compound & symmetry & system & method & remark & result \\
\hline
NiSnTh(100) & F-43m & ThSn-terminated, with Ni beneath, from the bulk band edges & HSE06 & - & VBM depth below vacuum 4.02 eV \\
TbCu4Au & F-43m & (111) surface, ending in Au over Cu & r²SCAN & - & vacuum work function 4.54 eV \\
Al$_{2}$Hf$_{6}$Pt(10-10) & P-62m & terminated by half a plane of Hf, with Al, Hf and Hf beneath & r²SCAN & - & vacuum work function 3.93 eV \\
In$_{3}$MgSr(001) & I-4m2 & terminated by half a plane of Sr, with In beneath & r²SCAN & - & vacuum work function 2.96 eV \\
Eu$_{2}$IrLiO$_{6}$(001) & P2$_{1}$/c & terminated by half a plane of Eu$_{2}$O$_{2}$, with 2 O, LiIr, 2 O, Eu$_{2}$O$_{2}$ and 2 O beneath & r²SCAN & - & Δz of surface O (positive away from the slab center) 0.06 angstrom; Δz of surface Eu (positive away from the slab center) -0.34 angstrom \\
gadolinium aluminate (GdAlO$_{3}$) & Imma & (001) surface, terminated by half a plane of O, with O beneath, from the bulk band edges & HSE06 & - & EA 2.07 eV \\
Ni$_{2.167}$Zn$_{0.833}$V$_{2}$O$_{8}$ & Cmce & random mixed crystal & r2SCAN+U & - & volume 10.8 Å3/atom \\
Cr$_{5}$S$_{8}$(20-1) & C2/m & Cr-terminated, with 3 S beneath & r²SCAN & - & vacuum work function 3.99 eV \\
TbNi2B2C & I4/mmm & (101) surface, ending in half a plane of Tb over Ni & r²SCAN & - & mean of the two principal surface stresses (tension positive) 0.9 N/m \\
AlAuTe$_{2}$ & Ibam & magnesium substituting for aluminum (Mg$_{Al}$), defect formation energy minimized over growth conditions & r2SCAN+rVV10 with HSE06 band edges & - & defect formation energy of the 0 charge state for E$_{F}$ at the valence band edge 1.26 eV; defect formation energy of the -1 charge state for E$_{F}$ at the valence band edge 1.31 eV \\
bismuth telluride iodide (BiTeI) & P2$_{1}$/m & interstitial hydrogen atom (H$_{i}$), defect formation energy minimized over growth conditions & r2SCAN+rVV10 with HSE06 band edges & further charges may be stable & defect formation enthalpy with the Fermi energy at midgap 1.67 eV \\
Sr3Ga4O9 & P-1 & F on O's site, site 2i at 0.29 0.24 0.2, in the growth that favours it most & r2SCAN with HSE06 band edges & - & defect formation energy of the +1 charge state for E$_{F}$ at the valence band edge -2.42 eV; defect formation energy of the -1 charge state for E$_{F}$ at the valence band edge 5.15 eV \\
Hf$_{2}$S$_{6}$Ti & C2/m & fluorine substituting for sulfur (F$_{S}$), atomic position 4i: 0.37, 0, 0.98 & r2SCAN+rVV10 with HSE06 band edges & further charges may be stable & FWHM at room temperature of the luminescence from hole capture by a centre of charge 0 0.33 eV \\
Zr4CuO2 & Cmcm & (130) surface, ending in Cu over Zr & r²SCAN & - & surface energy σ 1.62 J m-2 \\
AuBaSbTe$_{3}$(11-1) & P2$_{1}$/m & Te-terminated, with Ba beneath & r2SCAN+rVV10 & - & mean of the two principal surface stresses (tension positive) 0.4 N/m \\
Br$_{5}$RbSn$_{2}$ & I4/mcm & vacancy on the tin sublattice (V$_{Sn}$) & r2SCAN+rVV10 with HSE06 band edges & further charges may be stable & transition level ε(-/0) measured from the VBM 0.87 eV; transition level ε(-/0) measured down from the CBM 2.16 eV; transition level ε(2-/-) measured from the VBM 1.01 eV; transition level ε(2-/-) measured down from the CBM 2.02 eV \\
Ge$_{2}$IrLaRh(001) & P4/nmm & terminated by half a plane of La, with Ir beneath & r²SCAN & - & vacuum work function 2.55 eV \\
B$_{2}$O$_{5}$Pb$_{2}$ & P1 & europium substituting for lead (Eu$_{Pb}$), Wyckoff position 1a at (0.66, 0.47, 0.66), chemical potentials most favourable to the defect & r2SCAN with HSE06 band edges & - & defect formation energy of the +1 charge state for E$_{F}$ at the valence band edge -0.78 eV; defect formation energy of the 0 charge state for E$_{F}$ at the valence band edge 0.99 eV; defect formation energy of the -1 charge state for E$_{F}$ at the valence band edge 4.61 eV \\
Ir$_{5}$Sn$_{7}$(211) & I4mm & terminated by half a plane of Sn, with Sn and IrSn beneath & r²SCAN & - & vacuum work function 4.55 eV \\
IrO$_{6}$PdSr$_{2}$(100) & C2/m & Sr-terminated, with O beneath & r²SCAN & The ionisation energy lies outside the usual range, so it may be wrong & Δz of surface Sr (positive away from the slab center) -0.53 angstrom \\
diamond cubic silicon & Fd-3m & chromium-tin pair (Cr$_{i}$–Sn$_{Si}$) & r²SCAN & - & binding energy of the complex (positive if bound) for Sn$_{Si}^{0}$ + Cr$_{i}^{+}$ → (Sn$_{Si}$-Cr$_{i}$)$^{+}$ 0.04 eV \\
AsAuBaSr(110) & F-43m & AsAuBaSr-terminated, with AsAuBaSr beneath, from the bulk band edges & r2SCAN+rVV10 & - & VBM depth below vacuum 3.21 eV \\
CaIr2P2 & P3221 & interstitial H, in the growth that favours it most & r2SCAN with HSE06 band edges & further charges may be stable & defect formation energy of the +1 charge state for E$_{F}$ at the valence band edge 0.91 eV; defect formation energy of the -1 charge state for E$_{F}$ at the valence band edge 2.32 eV \\
layered perovskite Ca$_{3}$O$_{7}$Ti$_{2}$ & - & vacancy on the oxygen sublattice (V$_{O}$), Wyckoff position 4a at (0, 0.32, 0.55), chemical potentials most favourable to the defect & r2SCAN with HSE06 band edges & further charges may be stable & defect formation enthalpy with the Fermi energy at midgap -3.00 eV \\
rocksalt magnesia & - & scandium-lithium pair (Sc$_{Mg}$–Li$_{Mg}$) & r²SCAN & - & minimum energy found with respect to the nearest pair for charge 0 and defect–defect distance 4.21 Å 0.12 eV \\
C$_{3}$Na$_{3}$O$_{9}$Y(010) & Ama2 & terminated by 2 O, with 2 O and 2 O beneath, from the bulk band edges & HSE06 & - & VBM depth below vacuum 8.17 eV \\
CaF2 & Pnma & (011) surface, ending in F over F and Ca, from the bulk band edges & r²SCAN & - & EA 0.04 eV \\
hexagonal boron nitride & - & magnesium-beryllium pair (Mg$_{B}$–Be$_{B}$) & PBE0 & Be_B–Mg_B(-1) has rearranged away from the named sites; Be_B–Mg_B(-2) has rearranged away from the named sites & transition level ε(2-/-) measured from the VBM 2.93 eV \\
BaN$_{2}$Si(010) & Cmce & Ba-terminated, with 2 N beneath, from the bulk band edges & r²SCAN & The ionisation energy lies outside the usual range, so it may be wrong & VBM depth below vacuum 1.63 eV \\
silver indium diselenide (AgInSe$_{2}$) & P3m1 & (10-10) surface, terminated by half a plane of InSe, with AgSe beneath & r2SCAN+rVV10 & - & average surface energy 0.33 J m-2; average of the principal surface stresses (mean of both faces, tension positive) 0.3 N/m \\
half-Heusler ScNiSb & F-43m & neutral Sc vacancy, Sc-rich & r²SCAN & - & unrelaxed defect formation energy 3.77 eV \\
PrErH2Cl4 & #187 & chlorine monovacancy, site 2h at 1/3 2/3 0.37, in equilibrium with the phases into which the crystal would decompose & r2SCAN+rVV10 with HSE06 band edges & further charges may be stable & defect formation energy of the +1 charge state for E$_{F}$ at the valence band edge -2.00 eV; defect formation energy of the 0 charge state for E$_{F}$ at the valence band edge 1.32 eV; defect formation energy of the -1 charge state for E$_{F}$ at the valence band edge 5.98 eV \\